Simulation summary

Calculations on an Au(001)/MoSi-terminated Mo3Si(001) stack with r²SCAN+rVV10 yield an interface separation energy of 2.98 J/m^2, an interfacial work of adhesion (bounded above by 2γ of the metal) of 2.79 J/m^2, an angle of contact of 0 deg and a film–substrate separation of 2.13 Å.
Calculations on YSi(010) [Cmcm] with a BaNbO3(110) [Pm-3m] overlayer with r²SCAN+rVV10 yield a work of separation per unit area of 1.61 J/m^2, a smallest cross-interface atomic separation of 2.14 Å and a contact potential difference Φ(BaNbO3) − Φ(YSi) of 0.52 eV.
Calculations on MnTe(0001) [P63/mmc] with an InSe(0001) [P63/mmc] overlayer with r²SCAN+rVV10 yield a work of separation per unit area of 0.18 J/m^2, a smallest cross-interface atomic separation of 4.00 Å and an interface dipole barrier of 0.12 eV.
With r²SCAN+rVV10, we obtain for P-6m2 WN(0001) on Pnna BiTaO4(010) (remark: this method failed a lab check: work of separation) a work of separation per unit area of 0.74 J/m^2.
Calculations on ScNi2(111) [Fd-3m] with a WC(11-20) [P-6m2] overlayer with r²SCAN+rVV10 yield a work of separation per unit area of 4.52 J/m^2, a smallest cross-interface atomic separation of 1.98 Å and a contact potential difference Φ(WC) − Φ(ScNi2) of -0.09 eV.
Calculations on Pm-3m TmTl(111) on R-3m YOF(0001) with r²SCAN+rVV10 (remark: this method failed a lab check: work of separation) yield a work of separation per unit area of 0.71 J/m^2.
With r²SCAN+rVV10, we obtain for AlN(10-10) [P63mc] with an YB4(110) [P4/mbm] overlayer (remark: this method failed a lab check: work of separation) a work of separation per unit area of 2.43 J/m^2.
Calculations on Cmcm ZrGe2(010) on P63mc GaN(11-20) with r²SCAN+rVV10 (remark: this method failed a lab check: work of separation) yield a work of separation per unit area of 2.75 J/m^2.
Calculations on LaCuO2(01-12) [R-3m] with a Ba2Bi2O5(100) [P21/c] overlayer with r²SCAN+rVV10 yield a work of separation per unit area of 0.77 J/m^2, a smallest cross-interface atomic separation of 2.38 Å and an interface dipole barrier of -0.02 eV.
With r²SCAN+rVV10, we obtain for Ta2O5(100) [C2/c] with an Ag2F(10-10) [P-3m1] overlayer (remark: this method failed a lab check: work of separation) a work of separation per unit area of 1.28 J/m^2.
With r²SCAN+rVV10, we obtain for a Cu(001)/Al-terminated Nb2AlC(0001) stack (remark: this method failed its lab check) an interface separation energy of 3.69 J/m^2, an interfacial work of adhesion (bounded above by 2γ of the metal) of 3.69 J/m^2 and an angle of contact of 34 deg.
Calculations on I41/amd ScVO4(101) on Pa-3 PtP2(110) with r²SCAN+rVV10 yield a work of separation per unit area of 0.58 J/m^2, a smallest cross-interface atomic separation of 1.61 Å and an interface dipole barrier of -0.97 eV.
With r²SCAN+rVV10, we obtain for P-3m1 Ag2F(10-10) on P63/mmc Nb2GaC(10-10) a work of separation per unit area of 1.80 J/m^2, a smallest cross-interface atomic separation of 2.00 Å and a contact potential difference Φ(Ag2F) − Φ(Nb2GaC) of 0.90 eV.
With r²SCAN+rVV10, we obtain for MgAl2O4(110) [Fd-3m] with a Cr(110) [Im-3m] overlayer (remark: this method failed a lab check: work of separation) a work of separation per unit area of 1.86 J/m^2.
With r²SCAN+rVV10, we obtain for Co2B(101) [I4/mcm] with an Au(111) [Fm-3m] overlayer a work of separation per unit area of 2.81 J/m^2, a smallest cross-interface atomic separation of 2.27 Å and a contact potential difference Φ(Au) − Φ(Co2B) of 0.92 eV.
Calculations on PbS(111) [Fm-3m] with an Al2O3(0001) [R-3c] overlayer with r²SCAN+rVV10 yield a work of separation per unit area of 0.93 J/m^2, a smallest cross-interface atomic separation of 2.28 Å and an interface dipole barrier of 0.01 eV.
Calculations on a Cd(0001)/diamond-structured C(001) stack with r²SCAN+rVV10 (remark: this method failed its lab check) yield an interface separation energy of 1.55 J/m^2, an interfacial work of adhesion (bounded above by 2γ of the metal) of 0.92 J/m^2 and an angle of contact of 0 deg.
Calculations on Gd3Ga5O12(110) [Ia-3d] with a PbSe(110) [Fm-3m] overlayer with r²SCAN+rVV10 yield a work of separation per unit area of 1.32 J/m^2, a smallest cross-interface atomic separation of 2.20 Å and an interface dipole barrier of 0.83 eV.
Calculations on PbSb2O6(10-12) [P-31m] with an AlP(100) [F-43m] overlayer with r²SCAN+rVV10 yield a work of separation per unit area of 2.65 J/m^2, a smallest cross-interface atomic separation of 1.72 Å and an interface dipole barrier of -0.63 eV.
Calculations on Dy2O3(110) [Ia-3] with a ScRh3(110) [Pm-3m] overlayer with r²SCAN+rVV10 (remark: this method failed a lab check: work of separation) yield a work of separation per unit area of 2.39 J/m^2.
With r²SCAN+rVV10, we obtain for Ag(111) on BaWO4(001) (scheelite structure) (remark: this method failed a lab check: a work of adhesion's change between two substrates) an interface separation energy of 0.49 J/m^2, an interfacial work of adhesion (bounded above by 2γ of the metal) of 0.49 J/m^2 and an angle of contact of 127 deg.
Calculations on Cmcm ZrSi2(010) on Fm-3m HfO2(111) with r²SCAN+rVV10 (remark: this method failed a lab check: work of separation) yield a work of separation per unit area of 1.52 J/m^2.
Calculations on IrP3(100) [Im-3] with a BaTiO3(100) [P4mm] overlayer with r²SCAN+rVV10 yield a work of separation per unit area of 1.19 J/m^2, a smallest cross-interface atomic separation of 1.59 Å and an interface dipole barrier of -3.61 eV.
With r²SCAN+rVV10, we obtain for SrMoO4(001) [I41/a] with a SrTe(100) [Fm-3m] overlayer a work of separation per unit area of 0.46 J/m^2, a smallest cross-interface atomic separation of 2.58 Å and an interface dipole barrier of 0.19 eV.
With r²SCAN+rVV10, we obtain for AlN(0001)A [P63mc] with a PtTe2(0001) [P-3m1] overlayer (remark: this method failed a lab check: work of separation) a work of separation per unit area of 0.93 J/m^2.
Calculations on Zn3P2(100) [P42/nmc] with a ScNi2(110) [Fd-3m] overlayer with r²SCAN+rVV10 (remark: this method failed a lab check: work of separation) yield a work of separation per unit area of 3.13 J/m^2.
Calculations on ScNi2(111) [Fd-3m] with a WSi2(101) [I4/mmm] overlayer with r²SCAN+rVV10 yield a work of separation per unit area of 4.21 J/m^2, a smallest cross-interface atomic separation of 2.11 Å and a contact potential difference Φ(WSi2) − Φ(ScNi2) of 0.41 eV.
Calculations on I4/mmm WSi2(001) on P63/mmc Pr(0001) with r²SCAN+rVV10 yield a work of separation per unit area of 3.48 J/m^2, a smallest cross-interface atomic separation of 2.89 Å and a contact potential difference Φ(WSi2) − Φ(Pr) of 1.23 eV.
With r²SCAN+rVV10, we obtain for BaAl2O4(0001) [P6322] with a Bi(0001) [R-3m] overlayer (remark: this method failed a lab check: work of separation) a work of separation per unit area of 0.42 J/m^2.
Calculations on ZnTe(100) [F-43m] with a CdS(10-10) [P63mc] overlayer with r²SCAN+rVV10 yield a work of separation per unit area of 0.45 J/m^2, a smallest cross-interface atomic separation of 2.30 Å and an interface dipole barrier of 0.38 eV.
Calculations on Fm-3m BaSe(100) on Pbca HfO2(001) with r²SCAN+rVV10 yield a work of separation per unit area of 0.95 J/m^2, a smallest cross-interface atomic separation of 2.58 Å and an interface dipole barrier of -2.09 eV.
With r²SCAN+rVV10, we obtain for InP(110) [F-43m] with a MoSi2(001) [I4/mmm] overlayer (remark: this method failed a lab check: work of separation) a work of separation per unit area of 1.41 J/m^2.